When a surface Hf atom (bonded to 6 O, and to F of the adsorbate; 1.2 Å below the adsorbate-free surface's top heavy atom) beside intact adsorbed hexafluoroacetylacetone (enol) on hydroxylated monoclinic HfO2 (001) facet with 7.6 μ-OH groups per nm² (adsorption density 0.95 nm⁻²) is calculated with HSE06 ΔSCF on r²SCAN+rVV10 geometries (remark: its lab check passed, but had no case like this; at best metastable, as a reacted form is lower; less sure for a transition metal in a compound), the Hf 4f7/2 CLS relative to the substrate component is 0.58 eV.

We ran r²SCAN ΔSCF on r²SCAN+rVV10 geometries on a Hf atom (bonded to 4 O, and to 2 O of the surface) of intact adsorbed Hf(OMe)4 on hydroxylated monoclinic ZrO2 (-111) facet with 4.5 μ-OH groups per nm² (adsorption density 0.75 nm⁻²) (remark: not checked against measurements; a bond of the surface opens; less sure for a transition metal in a compound) and found that its ΔBE(Hf 4f7/2) relative to Hf coordinated to 4 O in gaseous Hf(OMe)4 is -0.60 eV, its initial-state part of the Hf 4f7/2 shift (relative to Hf bonded to 4 O in gaseous Hf(OMe)4) is 0.64 eV and its final-state (screening) part of the Hf 4f7/2 shift (relative to Hf bonded to 4 O in gaseous Hf(OMe)4) is -1.24 eV.

We ran HSE06 ΔSCF on r²SCAN+rVV10 geometries on a Hf atom (in C9H17HfN2; bonded to 2 N and 5 C, and to F of the surface) of reacted HfCp(NMe2)3 (split into C9H17FHfN2 (with F from the slab, with no bond to the surface) and C2H6N (on Si)) on Si(100)-(2×1) with two F atoms per dimer, one at each end (adsorption density 0.85 nm⁻²) (remark: not checked against measurements; other products may be lower; less sure for a transition metal in a compound) and found that its Hf 4f7/2 binding energy shift with respect to Hf coordinated by 3 N and 5 C in gas-phase CpHf(NMe2)3 is 1.06 eV.

We ran r²SCAN ΔSCF on r²SCAN+rVV10 geometries on a Hf atom (bonded to 4 N, and to 2 Ge of the surface) of intact adsorbed Hf(NMe2)4 on bare Si0.5Ge0.5(100) in the p(2×2) buckled-dimer reconstruction (adsorption density 0.82 nm⁻²) (remark: not checked against measurements; one random arrangement of the alloy; a bond of the surface opens; less sure, as electrons probably drifted into a level that the hole pulls down; less sure for a transition metal in a compound) and found that its Hf 4f7/2 core-level shift referenced to Hf bound to 4 N in gaseous TDMAH is 0.65 eV and its screening part of the Hf 4f7/2 shift with respect to Hf bonded to 4 N in gaseous Hf[N(CH3)2]4 is -2.08 eV.

We ran PBEsol ΔSCF on r²SCAN+rVV10 geometries on a Hf atom (in a molecule with no bond to the surface; bonded to 4 O) of intact adsorbed Hf(OMe)4 on α-cristobalite SiO2(101) with OSiMe3 and OH coverages of 2.4 and 2.4 nm⁻² (adsorption density 0.61 nm⁻²) (remark: not checked against measurements; one of several forms of this termination; less sure for a transition metal in a compound) and found that its ΔBE(Hf 4f7/2) relative to Hf coordinated to 4 O in gaseous Hf(OMe)4 is -0.40 eV.